At the vdW-DF level, tetragonal BVO4 (No. 82) (ε_[110] = +0.8%, uniaxial) (remark: doubtful) shows an effective mass of electrons of 2.82 mₑ.
According to r²SCAN, orthorhombic TiSiO4 (titanium orthosilicate) (No. 65) has an effective mass of electrons of 0.92 mₑ.
According to GGA-PBE, orthorhombic magnesium germanium nitride ((001) plane strained biaxially by -0.75%) has an effective mass of electrons of 0.24 mₑ.
According to rev-vdW-DF2, alpha-selenium monobromide (under 2 GPa) has an effective mass of electrons of 0.34 mₑ.
According to optB88-vdW, monoclinic CaScBiTe2Se2 (No. 10) (using the CaYScTe2Se2 cell parameters) (remark: doubtful) has an effective mass of electrons of 0.46 mₑ.
At the GGA-PBE level, monoclinic WMo3O12 (No. 6) (-1.5% biaxial strain in (001), no Poisson relaxation) shows an effective mass of electrons of 0.72 mₑ.
According to r2SCAN+D4, Mg3Al2O6 (R3m) (+1.6% biaxial strain in the (0001) plane) has an effective mass of electrons of 0.35 mₑ.
According to GGA-PBEsol, trigonal MgCd4ZnS6 (No. 156) ((10-10) plane strained biaxially by +2.4%) has an effective mass of electrons of 0.15 mₑ.